DFT results

LaYZnGa [#44] by MACE-MPA-0 (machine-learned potential) → volume 24.9 Å³/atom
LaCo3Al2 [#191] by HSE06 (remark: doubtful) → volume 16.9 Å³/atom